First-principles data

HSE06//r2SCAN+rVV10 predicts that the removal of one surface atom as H2O(g) on hydroxylated m-HfO2(001) (7.6 bridging OH/nm²) after adsorption of 5.7 HCl/nm² (simulation cell with a 1.05 nm² cross-section parallel to the surface) (remark: not checked against measurements; a rebuilt layer, which a real surface needn't reach; an upper bound) has a lowest removal energy found among the sites, with any ligands supplied by the surface of 0.89 eV.

r2SCAN+rVV10 gives the removal of one surface atom as SiF2(g) on Si(100)-(2×1), with one H on each dimer atom, after adsorbing 3.4 HF per nm² (1.18 nm² cell) (remark: not checked against measurements; a rebuilt layer, which a real surface needn't reach; an upper bound) a lowest removal energy found among the sites, with any ligands supplied by the surface of 2.23 eV.

RPBE//r2SCAN+rVV10 predicts that the removal of one surface atom as AlF3(g) on fluorinated α-Al2O3(0001), with 15.3 bridging F per nm², after adsorbing 1.5 HF per nm² (1.37 nm² cell) (remark: not checked against measurements; a rebuilt layer, which a real surface needn't reach; an upper bound) has a lowest removal energy found among the sites, with any ligands supplied by the surface of 1.79 eV.

r2SCAN+rVV10 gives the removal of one surface atom as AlF3(g) on clean Al(111) surface after uptake of 14.5 F atoms/nm² (simulation cell with a 0.83 nm² cross-section parallel to the surface) (remark: not checked against measurements; a rebuilt layer, which a real surface needn't reach; an upper bound) a lowest removal energy found among the sites, with any ligands supplied by the surface of 2.73 eV.

RPBE//r2SCAN+rVV10 predicts that the removal of one surface atom as GeCl(g) on Cl-adsorbed Ge(100) (θ = 1.6 Cl/nm², clean starting surface: p(2×2), buckled dimers) (simulation cell with a 1.28 nm² cross-section parallel to the surface) (remark: not checked against measurements; an upper bound) has a lowest removal energy found among the sites, with any ligands supplied by the surface of 3.22 eV.

r2SCAN+rVV10 gives the removal of one surface atom as CuBr(g) on clean Cu(110) surface after uptake of 16.7 Br atoms/nm² (simulation cell with a 0.72 nm² cross-section parallel to the surface) (remark: not checked against measurements; a rebuilt layer, which a real surface needn't reach; an upper bound) a lowest removal energy found among the sites, with any ligands supplied by the surface of 3.08 eV.

RPBE//r2SCAN+rVV10 predicts that the removal of one surface atom as SiF3(g) on Si0.5Ge0.5(100)-(2×1), with one H on each dimer atom, after replacing 4.9 H per nm² by F (1.23 nm² cell) (remark: not checked against measurements; a rebuilt layer, which a real surface needn't reach; an upper bound; one random arrangement of the alloy) has a lowest removal energy found among the sites, with any ligands supplied by the surface of 2.47 eV.